Q: What does HISS give for monoclinic Gd3 O3 Sb1 (space group C2/m, monoclinic) (remark: not the ground state)?
A: The largest spin moment on one atom is 6.929 μB.

Q: What does HSE12s give for Ba2FeTaO6 (space group P4/mmm) (+1.6% biaxial strain in the (001) plane, other dimensions held) (remark: not the ground state)?
A: The largest spin moment on one atom is 4.348 μB.

Task: estimate the r²SCAN+D3(BJ) result for trigonal S8 Ti1 V1 Zr2 (space group P-3m1, trigonal).
Answer: largest spin moment on one atom 1.302 μB

Q: What does BLYP give for orthorhombic Ag2 Fe1 Ge1 Se4 (space group Pmn21, orthorhombic) (remark: not the ground state)?
A: The largest spin moment on one atom is 3.280 μB.

When Cl2 Cr1 (distorted rutile, Pnnm) is measured, the ordered moment is 3.86 μB (for Cr).
Task: estimate the MS0 result for monoclinic Cl2 Cr1 (space group P21, monoclinic).
Answer: largest spin moment on one atom 3.721 μB

Task: estimate the DFT (LDA) result for C14H16Cu2N8S4 (space group P-1) (at 1 GPa).
Answer: largest spin moment on one atom 0.412 μB

Task: estimate the DFT-PBEsol result for rhombohedral Mn1 O6 Sc2 Zr1 (space group R3, rhombohedral) (on the lattice of Sc2MnTiO6).
Answer: largest spin moment on one atom 4.241 μB

Q: What does PBE+U give for NaNiTi2F11 (space group C2/m)?
A: The largest spin moment on one atom is 1.850 μB.

Task: estimate the DFT-r2SCAN result for LaMnSbO6 (space group P312) (at 6 GPa).
Answer: largest spin moment on one atom 2.618 μB and orbital moment of the most magnetic element -0.018 μB

Q: What does optPBE-vdW give for tetragonal Co3 Ga2 (space group P4/mmm, tetragonal)?
A: The largest spin moment on one atom is 1.789 μB.

Q: What does r²SCAN+rVV10 give for trigonal Mn1 Se1 (space group P-3m1, trigonal) (+1% biaxial strain in the (0001) plane)?
A: The largest spin moment on one atom is 4.302 μB, the median energy of the optical transitions is 5.258 eV, the energy relative to the unstrained cell is 1.723 meV/atom and the mean in-plane stress, positive in tension is 1.066 GPa.

Task: estimate the HSE12 result for SrLa2RuO6 (space group R-3).
Answer: largest spin moment on one atom 1.670 μB

Q: What does HSE06+D3(BJ) give for C10H12Br2CuN4O2 (space group P-1) (at 4 GPa)?
A: The largest spin moment on one atom is 0.636 μB.

Q: What does DFT-HSE06 give for orthorhombic F5 Mn1 Na1 Rb1 (space group Pmmm, orthorhombic)?
A: The largest spin moment on one atom is 3.763 μB.

Task: estimate the PBEsol+SOC result for rhombohedral Cr1 H6 La1 (space group R-3m, rhombohedral).
Answer: largest spin moment on one atom 2.705 μB and largest orbital moment on one atom, in size 0.018 μB

Task: estimate the DFT-HSE06 result for tetragonal O5 Pr2 S2 Ti2 (space group I4/mmm, tetragonal).
Answer: largest spin moment on one atom 1.899 μB